First-principles data

PBE+D3(BJ) predicts that a free-standing 2D crystal of BiSbTe₃ in Cm (2 layers) (remark: doubtful) has an electron affinity of 4.04 eV. HSEsol predicts that a free-standing 2D crystal of Bi₄Sb₂S₉ has a calculated band gap of 1.22 eV. DFT-PBEsol predicts that Al₃Ga₂InAs₆ in Pm has a lattice constant a of 7.051 Å, a lattice constant b of 4.066 Å and a lattice constant c of 9.951 Å. DFT-PBE gives a (101̄0) slab of platinum ditelluride (PtTe₂) (about 14 Å thick) a lattice constant a of 4.082 Å, a lattice constant b of 5.334 Å, a mean distance to the nearest neighbour of 2.682 Å and a height between the outermost atoms of 12.71 Å.